DFT results

rhombohedral Ga5N2As3 (R3m), at 9 GPa / DFT-HSE06 / V/N: 16.6 Å³/atom
tetragonal In4PAs2Sb (P-4m2) / DFT-r2SCAN (remark: doubtful) / lowest optical-branch frequency at the BZ center (negative for an imaginary mode): 40.31 1/cm
rhombohedral Nb2GaP (R-3m), on the lattice of Zr2GaP / DFT-HSE06 / lowest optical-branch frequency at the BZ center (negative for an imaginary mode): 125.1 1/cm
orthorhombic Na2LiZr3Rh3Sn3 (Imm2) / DFT-HSE06 / V/N: 17.4 Å³/atom